Simulation summary

Task: estimate the HSE06, on the structure from r2SCANh result for Hf$_{3}$RbCs$_{2}$Ge$_{3}$SbO$_{16}$ (space group Cm, no. 8).
Answer: ion-clamped dielectric constant from the HSE06 hybrid functional 2.46